β-Ga2O3 (space group C2/m), Fe on Ga's site next to Sn on Ga's site, charge +1, spin 5/2, on the Ga site with 6 O at a mean 2.00 Å and the Ga site with 6 O at a mean 2.00 Å, about C1 symmetry, nucleus: O with 2 Ga at 1.84 Å and 1 Fe at 1.93 Å, 1.93 Å from the atom with the most spin | PBEsol on HSE06 geometries | isotropic ¹⁷O hyperfine coupling a -17.2 MHz | axial ¹⁷O hyperfine coupling b (A∥ = a + 2b) -1.46 MHz | quadrupole coupling eQVzz/h of ¹⁷O 5.26 MHz | net spin on the atom (in its Voronoi cell) 0.164 electrons
B4 zinc monoxide, (Li_Zn–Ag_Zn) defect complex, charge 0, spin 1, about Cs symmetry, nucleus: Zn with 4 O at 1.92 to 2.01 Å, 3.34 Å from the atom with the most spin, mean of 2 alike | DD-PBE0 on HSE06 geometries (remark: the isotropic part lacks core polarization) | isotropic ⁶⁷Zn hyperfine coupling a -4.86 MHz | axial ⁶⁷Zn hyperfine coupling b (A∥ = a + 2b) -0.59 MHz
antiparallel MgBr2/GaSe heterobilayer with AbbA CbA stacking (MgBr2 on top), bottom-up stacking notation, uppercase anions, strained into a commensurate 1×1 cell | rev-vdW-DF2 (remark: not checked against measurements) | electrostatic potential step (vacuum above minus below) 132.5 mV | interlayer shear mode of rigid layers 14.1 cm-1 | interlayer breathing mode of rigid layers 27.8 cm-1
alpha-quartz SiO2 (space group P3221), Ge on Si's site next to interstitial Cu, charge 0, spin 1/2, about C1 symmetry, nucleus: Si with 4 O at 1.61 to 1.62 Å, 2.78 Å from the atom with the most spin | r2SCAN on HSE06 geometries (remark: this charge is never the stable one; the isotropic part lacks core polarization) | isotropic ²⁹Si hyperfine coupling a -3.88 MHz | axial ²⁹Si hyperfine coupling b (A∥ = a + 2b) -1.81 MHz
β-Si3N4(0001) with 6.0 F and 6.0 NH per nm², C atom (bonded to H, O and 2 C) of intact adsorbed AlMe2(OiPr), coverage 0.67 per nm² | HSE06 ΔSCF on r2SCAN+rVV10 geometries (remark: its lab check passed, but had no case like this; at best metastable, as a reacted form is lower) | core-level C 1s binding energy (from the vacuum level of the adsorbate-free surface, calibrated to one measured line) 291.06 eV
CaF2 (space group Fm-3m), interstitial Cr, in the growth that favours it most, with chemical potentials relative to the elements of 0 eV for Cr | r2SCAN with HSE06 band edges (remark: a lower state may be missing; an unsure finite-size correction; not checked against measurements) | formation energy with Fermi level at valence band top (charge +4) -11.14 eV | formation energy with Fermi level at valence band top (charge +3) -10.75 eV | formation energy with Fermi level at valence band top (charge +2) -7.42 eV | formation energy with Fermi level at valence band top (charge -4) 41.59 eV | formation energy with Fermi level in mid gap 2.02 eV
inward diffusion of B at the Al-terminated γ-TiAl(110) surface, indices of the four-atom cell, 1.5 B atoms/nm², from its most stable site up to 2.15 Å deep to that 2.15 to 5 Å deep | rev-vdW-DF2 + harmonic transition-state theory (remark: not checked against measurements; a whole plane shifted sideways, so it may depend on the slab's size) | log10 of the rate constant in s⁻¹ (200 °C) -10.0 | log10 of the rate constant in s⁻¹ (300 °C) -6.0 | log10 of the rate constant in s⁻¹ (400 °C) -3.1
4-atom Au nanocluster on a bare rutile TiO2(110) support, lowest total energy among the structures sampled, no cluster-surface reaction | PBEsol (remark: the same calculation in r2SCAN+rVV10 missed its lab check; depends on the slab's thickness) | binding energy per atom against isolated adatoms (positive if bound) 1.55 eV | energy to detach one atom as an isolated adatom 1.91 eV | energy per atom relative to the bulk metal 1.36 eV | binding energy per atom against free atoms (positive if bound) 2.37 eV | energy to split into adsorbed clusters of 2 and 2 atoms 0.64 eV